Calculations on Ca2RhOsO6 in P2_1/c, #14 with DFT (r2SCAN) yield a net spin moment of 0.00 μ_B/atom.